Crystal  Symmetry  Method  Remark  Mixing energy relative to ZrTa3Si4Te4 and ZrTa3Ge4Te4 in the I4mm structure [meV/atom]
ZrTa3Si2Ge2Te4  Fmm2, No. 42  r2SCAN  doubtful: it includes the strain energy of another functional's geometry  5.193